Calculated properties

crystal & space group & method & theoretical energy gap [eV] \\
\hline
BiAgSCl2 & Cmcm & hybrid DFT (HSE06) & 1.97 \\